Calculated properties

Sr2TiOsO6 in #225 | r2SCAN | volume 12.1 Å³/atom
AuVF6 in R-3 | LDA | calculated smallest direct gap 0.660 eV
ZrNb2MoSi4 in R-3m | PET-OMAD-S (machine-learned potential) | elastic constant C44 100.1 GPa | Poisson's ratio (Hill average) 0.403 | longitudinal speed of sound in a polycrystal 5.568 km/s | transverse speed of sound in a polycrystal 2.248 km/s | elastic Debye temperature 296.3 K
PtRhNiAl3 in #99, ε_[110] = +2.4%, uniaxial | HSE06 | volume 13.2 Å³/atom
BeAs2 in #15, pressure: 12 GPa | r2SCAN (remark: doubtful) | electron effective mass 0.37 m_e
stannite Cu2HgSnTe4 | PBEsol | volume 29.5 Å³/atom
CaFeBi2O6 in #146 | PBEsol | formation energy -1.63 eV/atom
Sr3Bi2O4Te2 in #166 | r²SCAN+D4 | hole mass (harmonic mean over directions) 0.257 m_e
AgAuGa2O4 in #5 | MACE-MPA-0+D3(BJ) (machine-learned potential) | formation energy -1.11 eV/atom
InMoN2 in #166 | mBEEF | density of states within about 0.2 eV of the Fermi level 0.582 states/eV per atom | mean Fermi velocity 4.144 10⁵ m/s
V2Re2Se5Te3 in #156 | TM (remark: doubtful) | largest spin moment on one atom 0.825 μB
Ba6IrO in #162 | r2SCAN | density of states within about 0.2 eV of the Fermi level 0.814 states/eV per atom | shear modulus (Hill average) 4.49 GPa | Young's modulus (Hill average) 12.02 GPa | elastic constant C11 19.89 GPa | elastic constant C12 6.23 GPa | elastic constant C13 4.88 GPa
ScCu7O12 in #204, lattice fixed to that of YCu7O12 | SG4 | density of states within about 0.4 eV of the Fermi level 0.449 states/eV per atom
MgInF5 in #71 | AM05 | calculated smallest direct gap 4.258 eV
La4NbAs2Te in P2/m, on the lattice of La4SbAs2Te | HSE12 | calculated band gap 0.00 eV
Ti3Se5 in #15 | PBEsol | volume 19.8 Å³/atom
nickel(III) phosphate (NiPO4) in #109 | r2SCAN | volume 8.5 Å³/atom
HfCr4In3 in #123 | HSE06 (remark: doubtful: it relaxed to a cell whose proportions differ from the given one's by over 8%) | formation energy 0.09 eV/atom
NiGeO3 in R32 | r²SCAN+rVV10 | largest spin moment on one atom 1.664 μB
Hf3ZrPd4Ge4 in #6, -1% biaxial strain parallel to (001) | r2SCAN | longest distance from Hf to its first shell of neighbours 3.485 Å | strain normal to the (001) plane 0.786 %
Y2Au2ZnHg2 in #2 | PET-MAD-S 1.6 (machine-learned potential) | volume 21.6 Å³/atom
La2V2B3 in #12 | vdW-DF | density of states within about 0.2 eV of the Fermi level 0.583 states/eV per atom
C8H6N2S6 in #14, pressure: 2 GPa | LDA | electron effective mass 0.49 m_e
ZrNbSn2S8 in #6 | vdW-DF | density of states within about 0.4 eV of the Fermi level 0.222 states/eV per atom